First-principles data

Formula	Symmetry	Case	Functional	Result
brannerite Ti2CeO6	-	-	r2SCAN	net moment 0.0 μB/atom
Mn2Pd6Cu	P42/mnm	(201) surface	r2SCAN	work function 4.6 eV
Ga2Sr3P4	C2/c, #15	-	r2SCAN	net moment 0.0 μB/atom
ZnFeTiP3O12	R3c, #161	-	r²SCAN+U	computed least direct gap 3.00 eV
Zn16Si8O31Se	P1, #1	-	r²SCANh	energy of formation -2.2 eV/atom
KSCN	Pbcm	-	r2SCAN	shear modulus 11 GPa; Young's modulus 27 GPa
(10-10)-oriented IrMn3Nb2 surface	P6_3/mmc, #194	-	r2SCAN	work function 4.0 eV
Ag3AsS4	I-42m, #121	-	HSE06	computed band gap 1.5 eV
(100)-oriented Fe2Sr2O5 surface	Fmmm, #69	-	r2SCAN	surface energy 1.0 J/m2
Cu11HoSi	C2/m, #12	-	r2SCAN	volume 13 Å³/atom
Pt5La3	P-62m, #189	-	r2SCAN	volume 23 Å³/atom
(100)-oriented Cr2ZnO4 surface	Fd-3m, #227	-	RPBE	adsorption energy of O by RPBE 0.52 eV; adsorption energy of Cl by RPBE -1.44 eV; adsorption energy of O less that of Cl by RPBE 1.96 eV